Calculated properties

Q: What does r2SCAN+rVV10 shifted to the HSE06 gap give for RbMg₂Cd₂Sb₃ in P4̄m2, no. 115?
A: The ordinary-ray index of refraction at a wavelength of 589 nm is 4.14 and the refractive index along the c axis at 589 nm is 4.54.

Task: estimate the r2SCAN shifted to the HSE06 gap result for Ca2NbN3 in Cmce.
Answer: refractive index at 589 nm for light polarized along a 2.55, b-axis refractive index at 589 nm 2.60 and refractive index along the c axis at 589 nm 2.66